Simulation summary

[HSE06] Sn2SiGe3 (space group Cm): calculated band gap = 0.37 eV
[PBEsol] SrMgZn₄ (space group #191): bulk modulus = 53 GPa
[r2SCAN] TiGe (space group #198): lowest optical phonon at the zone centre (negative if imaginary) = 54.19 cm⁻¹
[PBEsol] Al₂Nb₄MoW₅ (space group #8): density = 12.42 g/cm³, mean distance to the nearest neighbour = 2.724 Å, lattice constant a = 8.790 Å, lattice constant b = 6.584 Å, lattice constant c = 7.017 Å, β of the conventional cell = 108.4 °